formula	space group	system	method	result
Co5NiPd4	P3m1	-	PET-OMat-S (machine-learned potential)	incompressibility 177 GPa
Cu2O5Sc2Se2Sr3	I4/mmm	substitutional Sb impurity at the Se site, substitution level 1/4	DFT (r2SCAN)	length of lattice vector a 4.106 angstrom; lattice parameter c 27.26 angstrom; avg. dopant–NN distance (4 neighbors) 2.561 angstrom; volumetric strain based on volume per atom 2.511 %
Al4Ba2GaSi3	P-4m2	neutral Ba vacancy, relative to the pure elements, supercell of 30 atoms	DFT (r2SCAN)	ΔE_f 2.37 eV
Mo2NbW3	Imma	(010) face, 9.5 Å thick film	optB88-vdW	theoretical bandgap energy 0.00 eV